{"compound": "potassium metathioborate", "space_group": "R3̄c, No. 167", "method": "DFT-r2SCAN", "shear modulus [GPa]": 6, "Young's modulus [GPa]": 17}
{"compound": "AgMg₂InSe₄", "space_group": "I4̄2m, No. 121", "method": "r2SCAN+rVV10", "shear modulus [GPa]": 15, "Young's modulus [GPa]": 40}
{"compound": "Hf2VAl3", "space_group": "R-3m", "method": "DFT-r2SCAN", "shear modulus [GPa]": 104, "Young's modulus [GPa]": 245}
{"compound": "Hg2Cd2TeSe3", "space_group": "C2", "method": "r2SCAN+rVV10", "shear modulus [GPa]": 13, "Young's modulus [GPa]": 37}
{"compound": "Ti₆TlBi", "space_group": "Pm3̄, No. 200", "method": "DFT-r2SCAN", "shear modulus [GPa]": 59, "Young's modulus [GPa]": 149}
{"compound": "LaPd2Al3", "space_group": "P6/mmm", "method": "DFT-r2SCAN", "shear modulus [GPa]": 57, "Young's modulus [GPa]": 146}
{"compound": "CsNiAsO4", "space_group": "R-3", "method": "r2SCAN+U", "shear modulus [GPa]": 25, "Young's modulus [GPa]": 64}
{"compound": "Mg₄RhGa₃", "space_group": "Pmm2, No. 25", "method": "DFT-r2SCAN", "shear modulus [GPa]": 31, "Young's modulus [GPa]": 81}
{"compound": "Mg₄CdSe₅", "space_group": "Cmc2₁, No. 36", "method": "DFT-r2SCAN", "shear modulus [GPa]": 17, "Young's modulus [GPa]": 45}
{"compound": "LiTiPt2", "space_group": "I4/mmm", "method": "DFT-r2SCAN", "shear modulus [GPa]": 75, "Young's modulus [GPa]": 198}
{"compound": "CaMg₁₄VO₁₆", "space_group": "P4/mmm, No. 123", "method": "r2SCAN+U", "shear modulus [GPa]": 125, "Young's modulus [GPa]": 299}
{"compound": "ZnScGaO₄", "space_group": "R3m, No. 160", "method": "DFT-r2SCAN", "shear modulus [GPa]": 69, "Young's modulus [GPa]": 184}
{"compound": "NaAg₃Al₂", "space_group": "P6/mmm, No. 191", "method": "DFT-r2SCAN", "shear modulus [GPa]": 37, "Young's modulus [GPa]": 96}
{"compound": "BaAuZn", "space_group": "P6₃/mmc, No. 194", "method": "DFT-r2SCAN", "shear modulus [GPa]": 10, "Young's modulus [GPa]": 28}
{"compound": "Mg₂InCr₃S₈", "space_group": "R3̄m, No. 166", "method": "DFT-r2SCAN", "shear modulus [GPa]": 34, "Young's modulus [GPa]": 90}
{"compound": "Sc₄CoGe₈", "space_group": "Pmm2, No. 25", "method": "DFT-r2SCAN", "shear modulus [GPa]": 56, "Young's modulus [GPa]": 138}